Simulation summary

* SrCa₃F₈ (Pm3̄m), +3% uniaxial strain along [111], other dimensions held: LDA (VWN) calculated Eg^dir 6.659 eV
* SbSeI (Pnma): HSE06@PBE calculated Eg^dir 1.981 eV
* BaFeF₄ (Cmc2₁), spins alternating (001) planes: WC (remark: doubtful: the gap is so narrow that the bands may be crossed or inverted) calculated Eg^dir 0.227 eV
* SnF2 (P42/mnm): PBE0@PBE calculated Eg^dir 4.401 eV
* Li₂PbWO₆ (P4/m): HSE06 calculated Eg^dir 1.523 eV
* Mo₄S₄SeTe₃ (P3m1): optB88-vdW (remark: doubtful: the gap is so narrow that the bands may be crossed or inverted) calculated Eg^dir 0.479 eV
* Pb₂TeS (P4̄m2): PBE (remark: doubtful: the gap is so narrow that the bands may be crossed or inverted) calculated Eg^dir 0.653 eV
* B3 BeS, -1% uniaxial strain along [001]: PBE calculated Eg^dir 5.600 eV
* SnSi₄C₅ (P3m1), +2% uniaxial strain along [0001], other dimensions held: PBE calculated Eg^dir 2.211 eV
* wurtzite ZnO (P6₃mc), +3% shear strain between [11-20] and [0001]: GW (G0W0@PBE) calculated Eg^dir 2.070 eV; vs experiment: unstrained ZnO (P63mc): band gap = 3.2 eV (bulk)
* GeC (P3m1), -4.5% biaxial strain in the (0001) plane, other dimensions held: r2SCAN calculated Eg^dir 3.895 eV
* SnGeSeTe (Pmn2₁), -1.5% biaxial strain in the (010) plane: vdW-DF-C09 (remark: doubtful: the gap is so narrow that the bands may be crossed or inverted) calculated Eg^dir 0.511 eV